Within LDA, a (100) slab of orthorhombic titanium nickel silicide TiNiSi2 [Pmn2_1, no. 31] (5.7 Å thick layer) is found to have a work function of 4.6 eV.

Within PBEsol, a Pb atom occupying a Cd lattice site (Pb_{Cd}) in tetragonal intermetallic TiCd [P4/nmm, no. 129] (12.5% Pb doping) is found to have a density of states within about 0.4 eV of the Fermi level of 0.733 states/eV per atom.

Ga substituting for Si in Mg2TiSiO6 [R3] (1 in 4) was studied in PBEsol, where its lattice constant a equals 4.984 Å, its lattice constant c equals 13.27 Å, its mean distance from the doped site to its 6 nearest neighbours equals 1.973 Å and its change in volume per atom equals 2.460 %.

A C atom occupying a N lattice site (C_{N}) in rhombohedral Ca2N (dicalcium nitride) [R-3m, no. 166] (14.3% C doping) was studied in r2SCAN, where its density of states within about 0.4 eV of the Fermi level equals 0.332 states/eV per atom.

A (001) slab of tetragonal tungsten ruthenium oxide WRuO4 [P-42_1m, no. 113] (11.3 Å thick layer) was studied in PBEsol, where its electron affinity equals 5.1 eV.

A neutral S interstitial (S_{i}) in tetragonal ZnCd2SSe2 [I-4m2, no. 119] (30-atom supercell, referenced to the pure elements) was studied in PBEsol (remark: doubtful: it includes the strain energy of another functional's geometry), where its formation energy equals 1.4 eV.

A (11-20) slab of rhombohedral ordered Ga0.5Al0.5As0.5Sb0.5 [R3m, no. 160] (6.3 Å thick layer) was studied in HSE06, where its electron affinity equals 4.7 eV.

Within PBEsol, trigonal ordered CuS0.5Se0.5 [P3m1, no. 156] is found to have a volume of 18 Å³ per atom.